DFT results

crystal & space group & method & electrons per atom (filled shells, In 5s) & band centre from the Fermi level (filled shells, In 5s) [eV] & electrons per atom (filled shells, In 5p) & band centre from the Fermi level (filled shells, In 5p) [eV] & electrons per atom (filled shells, Bi 6s) & band centre from the Fermi level (filled shells, Bi 6s) [eV] \\
\hline
In4Bi & Cmce & r2SCAN+rVV10 & 1.3 & -4.84 & 1.7 & -3.45 & 1.7 & -10.68 \\